Simulation summary

RPBE//rev-vdW-DF2 predicts that CH2CHCHCO on Ru(0001) (remark: the same calculation in rev-vdW-DF2 missed its lab check on binding energies) has a harmonic Gibbs free energy of adsorption at 10 Pa and 200 °C of -0.29 eV, a harmonic Gibbs free energy of adsorption at 10 Pa and 300 °C of 0.02 eV and a harmonic Gibbs free energy of adsorption at 10 Pa and 400 °C of 0.32 eV.
r²SCAN+rVV10//rev-vdW-DF2 predicts that the C(CHCH2)CHCHCHCHCH ring adsorbed on Mo(110) (remark: the same calculation in rev-vdW-DF2 missed its lab check on binding energies) has a harmonic Gibbs free energy of adsorption at 10 Pa and 200 °C of -3.05 eV, a harmonic Gibbs free energy of adsorption at 10 Pa and 300 °C of -2.73 eV and a harmonic Gibbs free energy of adsorption at 10 Pa and 400 °C of -2.42 eV.
r²SCAN+rVV10//rev-vdW-DF2 predicts that HMe-amd adsorbed on Al/Co-terminated CoAl(110) (HMe-amd: N,N'-dimethylacetamidine) (remark: the same calculation in rev-vdW-DF2 missed its lab check on binding energies; the slab's lower magnetic state isn't used) has a harmonic Gibbs free energy of adsorption at 10 Pa and 200 °C of -0.58 eV, a harmonic Gibbs free energy of adsorption at 10 Pa and 300 °C of -0.26 eV and a harmonic Gibbs free energy of adsorption at 10 Pa and 400 °C of 0.06 eV.
r²SCAN+rVV10//rev-vdW-DF2 predicts that adsorbed MoCl3 on β-phase Mo2N(001) with a mixed Mo–N termination (remark: the same calculation in rev-vdW-DF2 missed its lab check on binding energies; some starts fell apart, so it may be short-lived) has a harmonic Gibbs free energy of adsorption at 10 Pa and 200 °C of -3.86 eV, a harmonic Gibbs free energy of adsorption at 10 Pa and 300 °C of -3.57 eV and a harmonic Gibbs free energy of adsorption at 10 Pa and 400 °C of -3.28 eV.
optB88-vdW//rev-vdW-DF2 gives RuO2 adsorbed on Al-terminated RuAl(100) (remark: the same calculation in rev-vdW-DF2 missed its lab check on binding energies) a harmonic Gibbs free energy of adsorption at 10 Pa and 200 °C of -5.07 eV, a harmonic Gibbs free energy of adsorption at 10 Pa and 300 °C of -4.80 eV and a harmonic Gibbs free energy of adsorption at 10 Pa and 400 °C of -4.53 eV.
r²SCAN+rVV10//rev-vdW-DF2 predicts that CH3C(O)CHCCH2 on the silicon-terminated PtSi(011) surface, Miller index referred to axes b < a < c (remark: the same calculation in rev-vdW-DF2 missed its lab check on binding energies) has a harmonic Gibbs free energy of adsorption at 10 Pa and 200 °C of -2.18 eV, a harmonic Gibbs free energy of adsorption at 10 Pa and 300 °C of -1.86 eV and a harmonic Gibbs free energy of adsorption at 10 Pa and 400 °C of -1.54 eV.
optB88-vdW//rev-vdW-DF2 predicts that Rh(CH2CHCHCH2)Cp adsorbed on Rh(111) (remark: the same calculation in rev-vdW-DF2 missed its lab check on binding energies; some starts fell apart, so it may be short-lived) has a harmonic Gibbs free energy of adsorption at 10 Pa and 200 °C of -1.49 eV, a harmonic Gibbs free energy of adsorption at 10 Pa and 300 °C of -1.22 eV and a harmonic Gibbs free energy of adsorption at 10 Pa and 400 °C of -0.94 eV.
optB88-vdW//rev-vdW-DF2 predicts that HF on Al/Ni-terminated NiAl(110) (remark: the same calculation in rev-vdW-DF2 missed its lab check on binding energies) has a harmonic Gibbs free energy of adsorption at 10 Pa and 200 °C of 0.69 eV, a harmonic Gibbs free energy of adsorption at 10 Pa and 300 °C of 0.88 eV and a harmonic Gibbs free energy of adsorption at 10 Pa and 400 °C of 1.06 eV.
optB88-vdW//rev-vdW-DF2 gives MoCl5/MoSi2(110) (tetragonal phase, Mo/Si-terminated) (remark: the same calculation in rev-vdW-DF2 missed its lab check on binding energies) a harmonic Gibbs free energy of adsorption at 10 Pa and 200 °C of -4.25 eV, a harmonic Gibbs free energy of adsorption at 10 Pa and 300 °C of -3.96 eV and a harmonic Gibbs free energy of adsorption at 10 Pa and 400 °C of -3.67 eV.
r²SCAN+rVV10//rev-vdW-DF2 predicts that the TiCl3 adsorbate on a Si/Ti-terminated (131) slab of C54-type TiSi2 (bulk axes a < b < c) (remark: the same calculation in rev-vdW-DF2 missed its lab check on binding energies) has a harmonic Gibbs free energy of adsorption at 10 Pa and 200 °C of -3.08 eV, a harmonic Gibbs free energy of adsorption at 10 Pa and 300 °C of -2.80 eV and a harmonic Gibbs free energy of adsorption at 10 Pa and 400 °C of -2.53 eV.
optB88-vdW//rev-vdW-DF2 gives atomic Cl adsorbed on N-terminated ε-TaN(10-11) (remark: the same calculation in rev-vdW-DF2 missed its lab check on binding energies) a harmonic Gibbs free energy of adsorption at 10 Pa and 200 °C of -3.79 eV, a harmonic Gibbs free energy of adsorption at 10 Pa and 300 °C of -3.58 eV and a harmonic Gibbs free energy of adsorption at 10 Pa and 400 °C of -3.38 eV.
optB88-vdW//rev-vdW-DF2 predicts that SiCl3CH3 on the silicon-terminated IrSi(011) surface, Miller index referred to axes b < a < c (remark: the same calculation in rev-vdW-DF2 missed its lab check on binding energies) has a harmonic Gibbs free energy of adsorption at 10 Pa and 200 °C of 0.62 eV, a harmonic Gibbs free energy of adsorption at 10 Pa and 300 °C of 0.86 eV and a harmonic Gibbs free energy of adsorption at 10 Pa and 400 °C of 1.10 eV.
RPBE//rev-vdW-DF2 gives SiH2Cl2 on Si-terminated HfSi(210) (b < c < a setting) (remark: the same calculation in rev-vdW-DF2 missed its lab check on binding energies) a harmonic Gibbs free energy of adsorption at 10 Pa and 200 °C of 0.61 eV, a harmonic Gibbs free energy of adsorption at 10 Pa and 300 °C of 0.87 eV and a harmonic Gibbs free energy of adsorption at 10 Pa and 400 °C of 1.12 eV.
rev-vdW-DF2 predicts that SiCl4 on Co/Si-terminated CoSi2(110) (remark: this method missed its lab check on binding energies) has a harmonic Gibbs free energy of adsorption at 10 Pa and 200 °C of 0.75 eV, a harmonic Gibbs free energy of adsorption at 10 Pa and 300 °C of 0.98 eV and a harmonic Gibbs free energy of adsorption at 10 Pa and 400 °C of 1.20 eV.
RPBE//rev-vdW-DF2 predicts that AlCl3 on Al/Rh-terminated RhAl(110) (remark: the same calculation in rev-vdW-DF2 missed its lab check on binding energies) has a harmonic Gibbs free energy of adsorption at 10 Pa and 200 °C of 0.30 eV, a harmonic Gibbs free energy of adsorption at 10 Pa and 300 °C of 0.55 eV and a harmonic Gibbs free energy of adsorption at 10 Pa and 400 °C of 0.80 eV.
r²SCAN+rVV10//rev-vdW-DF2 gives Si3H8 adsorbed on Si-terminated ZrSi2(021) (axes c < a < b) (remark: the same calculation in rev-vdW-DF2 missed its lab check on binding energies; a pose with a barely broken bond is lower; some starts fell apart, so it may be short-lived) a harmonic Gibbs free energy of adsorption at 10 Pa and 200 °C of 0.58 eV, a harmonic Gibbs free energy of adsorption at 10 Pa and 300 °C of 0.86 eV and a harmonic Gibbs free energy of adsorption at 10 Pa and 400 °C of 1.13 eV.
rev-vdW-DF2 gives CH2CCH2* on Si-terminated t-WSi2(112) (remark: this method missed its lab check on binding energies) a harmonic Gibbs free energy of adsorption at 10 Pa and 200 °C of -0.65 eV, a harmonic Gibbs free energy of adsorption at 10 Pa and 300 °C of -0.37 eV and a harmonic Gibbs free energy of adsorption at 10 Pa and 400 °C of -0.09 eV.
r²SCAN+rVV10//rev-vdW-DF2 gives Al(C2H5)2F adsorbed on the Al-terminated Al3Ta(110) surface (remark: the same calculation in rev-vdW-DF2 missed its lab check on binding energies) a harmonic Gibbs free energy of adsorption at 10 Pa and 200 °C of -0.56 eV, a harmonic Gibbs free energy of adsorption at 10 Pa and 300 °C of -0.27 eV and a harmonic Gibbs free energy of adsorption at 10 Pa and 400 °C of 0.02 eV.
r²SCAN+rVV10//rev-vdW-DF2 gives CH3 adsorbed on the Si-terminated Mo5Si3(110) surface (remark: the same calculation in rev-vdW-DF2 missed its lab check on binding energies) a harmonic Gibbs free energy of adsorption at 10 Pa and 200 °C of -0.99 eV, a harmonic Gibbs free energy of adsorption at 10 Pa and 300 °C of -0.74 eV and a harmonic Gibbs free energy of adsorption at 10 Pa and 400 °C of -0.49 eV.
r²SCAN+rVV10//rev-vdW-DF2 gives HiPr-amd adsorbed on Ni-terminated δ-Ni2Si(100) (axes b < a < c) (HiPr-amd: N,N'-diisopropylacetamidine) (remark: the same calculation in rev-vdW-DF2 missed its lab check on binding energies) a harmonic Gibbs free energy of adsorption at 10 Pa and 200 °C of -0.69 eV, a harmonic Gibbs free energy of adsorption at 10 Pa and 300 °C of -0.37 eV and a harmonic Gibbs free energy of adsorption at 10 Pa and 400 °C of -0.05 eV.
RPBE//rev-vdW-DF2 gives an Al(C2H5)F2 adsorbate on γ-phase TiAl(110) with Al termination (remark: the same calculation in rev-vdW-DF2 missed its lab check on binding energies) a harmonic Gibbs free energy of adsorption at 10 Pa and 200 °C of 0.13 eV, a harmonic Gibbs free energy of adsorption at 10 Pa and 300 °C of 0.41 eV and a harmonic Gibbs free energy of adsorption at 10 Pa and 400 °C of 0.69 eV.
rev-vdW-DF2 predicts that MoOI4 adsorbed on the Si-terminated Mo3Si(110) surface (remark: this method missed its lab check on binding energies) has a harmonic Gibbs free energy of adsorption at 10 Pa and 200 °C of -2.77 eV, a harmonic Gibbs free energy of adsorption at 10 Pa and 300 °C of -2.47 eV and a harmonic Gibbs free energy of adsorption at 10 Pa and 400 °C of -2.17 eV.
optB88-vdW//rev-vdW-DF2 gives N2O adsorbed on Cu(111) (remark: the same calculation in rev-vdW-DF2 missed its lab check on binding energies) a harmonic Gibbs free energy of adsorption at 10 Pa and 200 °C of 0.77 eV, a harmonic Gibbs free energy of adsorption at 10 Pa and 300 °C of 0.96 eV and a harmonic Gibbs free energy of adsorption at 10 Pa and 400 °C of 1.15 eV.
RPBE//rev-vdW-DF2 predicts that SiH4 on Co(0001) (remark: the same calculation in rev-vdW-DF2 missed its lab check on binding energies; some starts fell apart, so it may be short-lived) has a harmonic Gibbs free energy of adsorption at 10 Pa and 200 °C of -0.05 eV, a harmonic Gibbs free energy of adsorption at 10 Pa and 300 °C of 0.16 eV and a harmonic Gibbs free energy of adsorption at 10 Pa and 400 °C of 0.37 eV.